Calculated properties

GeTeSe (space group C2/m), at 600 K / r²SCAN+rVV10 / cubic anharmonic force as a percentage of the harmonic force at classical thermal displacements 28 / four-phonon percentage of the total scattering rate of heat-carrying phonons 20 / off-diagonal contribution to lattice thermal conductivity in percent 11
caesium hexafluorogermanate (Cs2GeF6) (space group Fm-3m), electrons in the conduction band / r²SCAN+SOC / Seebeck coefficient (1e+18 cm⁻³ doping, 300 K) -427 μV/K / Seebeck coefficient (1e+19 cm⁻³ doping, 300 K) -235 μV/K / Seebeck coefficient (1e+20 cm⁻³ doping, 300 K) -81 μV/K